reaction MoO2(acac)2* → MoO2(CH3C(O)CC(CH3)O)(acac)* + H* on Mo(110) precovered with 4.6 H per nm², 1.75 nm² cell, acac: acetylacetonate by harmonic transition-state theory on r²SCAN+rVV10//rev-vdW-DF2 (remark: the same calculation in rev-vdW-DF2 missed its lab check on clean surfaces' barriers; may be too fast, as any rise to the separated fragments isn't counted) → decadic logarithm of the reactive sticking coefficient at 300 °C in the absence of blocking by the layer 0.0
Ni(CH2CHCH2)2* dissociation to Ni(CH2CHCH2)(CH2CHCH)* and H* on the Ni/Si-terminated NiSi(111) surface at a preadsorbed Ni coverage of 7.8 nm⁻², in-plane cell area 1.16 nm² by harmonic transition-state theory on r²SCAN+rVV10//rev-vdW-DF2 (remark: the same calculation in rev-vdW-DF2 missed its lab check on clean surfaces' barriers; the barrier may be far too high, as the path may not begin at the reactant's lowest pose; a lower path, on which other bonds change too, may exist; may be too fast, as any rise to the separated fragments isn't counted) → reactive sticking coefficient at 300 °C (log10) 0.0
decomposition of Al(CH3)2Cl* to Al(CH3)2* + Cl* over aluminum-terminated RuAl(100) with preadsorbed oxygen (16.7 atoms/nm²), in-plane cell area 1.07 nm² by harmonic transition-state theory on rev-vdW-DF2 (remark: this method missed its lab check on clean surfaces' barriers; the layer has a lower arrangement that the search missed; the surface itself rearranges; counts from the reactant's rearranged layer; any barrier to entering the layer is left out; may be too fast, as any rise to the separated fragments isn't counted) → decadic logarithm of the reactive sticking coefficient at 300 °C in the absence of blocking by the layer 0.0
the reaction Rh(CH2CHCHCH2)(Cp)* → Rh(CH2CHCHCH2)* + (Cp)* on Rh(111) precovered with 5.7 NH per nm², 1.57 nm² cell by harmonic transition-state theory on RPBE//rev-vdW-DF2 (remark: may be too fast, as any rise to the separated fragments isn't counted) → decadic logarithm of the reactive sticking coefficient at 300 °C in the absence of blocking by the layer -19.7
H2O* → OH* + H* on Ru(0001) with 1.9 chd per nm², 1.59 nm² cell, chd: 1,3-cyclohexadiene by harmonic transition-state theory on optB88-vdW//rev-vdW-DF2 (remark: the same calculation in rev-vdW-DF2 missed its lab check on clean surfaces' barriers; any barrier to entering the layer is left out) → decadic logarithm of the reactive sticking coefficient at 300 °C in the absence of blocking by the layer -2.5
the reaction SiCl4* → SiCl3* + Cl* on Si-terminated MnP-type RhSi(011) (axes b < a < c) precovered with 10.1 F per nm², 1.58 nm² cell by harmonic transition-state theory on rev-vdW-DF2 (remark: this method missed its lab check on clean surfaces' barriers; the layer has a lower arrangement that the search missed; the saddle has no imaginary mode on a rigid slab; the surface itself rearranges; counts from the reactant's rearranged layer; the top may be too high, as its layer is in a higher form than the reactant's; may include a further rebuilding of the surface; the saddle is mainly another motion than the bond's breaking; may be too fast, as any rise to the separated fragments isn't counted) → decadic logarithm of the reactive sticking coefficient at 300 °C in the absence of blocking by the layer -18.9
Si3H8* → SiH3SiH2SiH2* + H* on Co/Si-terminated CoSi(100) with 1.9 Cp/nm² preadsorbed, in-plane cell area 1.56 nm² by harmonic transition-state theory on r²SCAN+rVV10//rev-vdW-DF2 (remark: the same calculation in rev-vdW-DF2 missed its lab check on clean surfaces' barriers; the slab's lower magnetic state isn't used) → decadic logarithm of the reactive sticking coefficient at 300 °C in the absence of blocking by the layer 0.0
reaction HCOOH* → HCO* + OH* on Ir(111) precovered with 1.2 (EtCp) per nm², in-plane cell area 1.61 nm² by harmonic transition-state theory on rev-vdW-DF2 (remark: this method missed its lab check on clean surfaces' barriers; any barrier to entering the layer is left out) → decadic logarithm of the reactive sticking coefficient at 300 °C in the absence of blocking by the layer -1.8
Si2H6* → SiH3SiH2* + H* on Ru/Si-terminated CsCl-type RuSi(110) with 13.4 O/nm² preadsorbed, in-plane cell area 0.97 nm² by harmonic transition-state theory on optB88-vdW//rev-vdW-DF2 (remark: the same calculation in rev-vdW-DF2 missed its lab check on clean surfaces' barriers; the layer has a lower arrangement that the search missed; the saddle has no imaginary mode on a rigid slab; the surface itself rearranges; may include a further rebuilding of the surface; any barrier to entering the layer is left out; DFT didn't follow the whole path) → decadic logarithm of the reactive sticking coefficient at 300 °C in the absence of blocking by the layer -2.1
the reaction Mo(N(CH3)2)4* → Mo(CH3NCH2)(N(CH3)2)3* + H* on Si-terminated tetragonal MoSi2(112) precovered with 4.8 I per nm², 1.65 nm² cell by harmonic transition-state theory on RPBE//rev-vdW-DF2 (remark: the layer rearranges into a higher form than its reference, and a lower one may exist; any barrier to entering the layer is left out; may be too fast, as any rise to the separated fragments isn't counted) → decadic logarithm of the reactive sticking coefficient at 300 °C in the absence of blocking by the layer -21.3
reaction Al(CH3CH(CH2)CH3)3* → Al(CH3CH(CH2)CH3)2* + CH3CH(CH2)CH3* on Al/Ni-terminated NiAl(110) precovered with 1.2 iPr-dad per nm², 1.64 nm² cell, iPr-dad: 1,4-diisopropyl-1,4-diazabutadiene by harmonic transition-state theory on rev-vdW-DF2 (remark: this method missed its lab check on clean surfaces' barriers; any barrier to entering the layer is left out; may be too fast, as any rise to the separated fragments isn't counted) → decadic logarithm of the reactive sticking coefficient at 300 °C in the absence of blocking by the layer -2.9
bond scission in AlH(CH3)2* forming Al(CH3)2* + H* on Al-terminated θ-CuAl2(001) after preadsorption of 9.6 Cl atoms nm⁻², in-plane cell area 1.46 nm² by harmonic transition-state theory on RPBE//rev-vdW-DF2 (remark: the layer has a lower arrangement that the search missed; the surface itself rearranges; the layer rearranges into a higher form than its reference, and a lower one may exist; may include a further rebuilding of the surface; any barrier to entering the layer is left out) → decadic logarithm of the reactive sticking coefficient at 300 °C in the absence of blocking by the layer -5.0
decomposition of Si2Cl6* to SiCl2SiCl3* + Cl* over silicon-terminated Mo3Si(110) with preadsorbed fluorine (14.8 atoms/nm²), in-plane cell area 1.35 nm² by harmonic transition-state theory on optB88-vdW//rev-vdW-DF2 (remark: the same calculation in rev-vdW-DF2 missed its lab check on clean surfaces' barriers; the layer has a lower arrangement that the search missed; the surface itself rearranges; counts from the reactant's rearranged layer; the top may be too high, as its layer is in a higher form than the reactant's; may include a further rebuilding of the surface; a lower path may have been missed; may be too fast, as any rise to the separated fragments isn't counted) → decadic logarithm of the reactive sticking coefficient at 300 °C in the absence of blocking by the layer -22.0
the reaction SiH2Cl2* → SiH2Cl* + Cl* on Si-terminated tetragonal WSi2(112) precovered with 8.0 Cl per nm², 1.24 nm² cell by harmonic transition-state theory on rev-vdW-DF2 (remark: this method missed its lab check on clean surfaces' barriers; the layer has a lower arrangement that the search missed; the barrier may be too high, as the path starts above the reactants' lowest state; the surface itself rearranges; counts from the reactant's rearranged layer; the top may be too high, as its layer is in a higher form than the reactant's; may include a further rebuilding of the surface) → decadic logarithm of the reactive sticking coefficient at 300 °C in the absence of blocking by the layer -20.6
Al(CH3)3* ⟶ Al(CH3)2* + CH3* on Al/Rh-terminated RhAl(110) with an F areal density of 11.9 atoms per nm², in-plane cell area 1.01 nm² by harmonic transition-state theory on r²SCAN+rVV10//rev-vdW-DF2 (remark: the same calculation in rev-vdW-DF2 missed its lab check on clean surfaces' barriers; the layer has a lower arrangement that the search missed; the saddle has no imaginary mode on a rigid slab; the surface itself rearranges; counts from the reactant's rearranged layer; may include a further rebuilding of the surface; may be too fast, as any rise to the separated fragments isn't counted) → decadic logarithm of the reactive sticking coefficient at 300 °C in the absence of blocking by the layer 0.0